Simulation summary

## WV₆Ge in Pm3̄, neutral vanadium on the germanium site, 32-atom supercell, referenced to the pure elements
r2SCAN+SOC results
remark: doubtful: it includes the strain energy of another functional's geometry
formation energy E_f: 1.53 eV

## TaCaN₂ (101̄0) in R3̄m, 5.4 Å slab
r2SCAN results
γ_surf: 2.01 J m⁻²

## Ni₂PtCo₂ (110) in I4/mmm, 3.6 Å slab
HSE03 results
remark: doubtful: it includes the strain energy of another functional's geometry
γ_surf: 1.50 J m⁻²

## perovskite lanthanum yttrium oxide (100), 9.1 Å slab
r2SCAN results
ionization potential (IP): 5.40 eV

## Ni₃Rh (111) in Pm3̄m, 6.2 Å slab
HSEsol results
remark: doubtful
total magnetic moment per atom: 1.03 μ_B/atom

## CsRb4I5 in R-3m, Ba substituting for Rb (site 2 of 2), 1 in 12
PBEsol results
substitution energy E_sub: 0.75 eV

## 1T-calcium iodide, atomically thin sheet, 4-layer stack
HSE12 results
E_vac − E_CBM: 2.31 eV

## Li₂Na₂K₃RbTe₄ in Fmm2
TASK results
remark: doubtful
harmonic mean of the directional hole effective masses: 1.096 m_e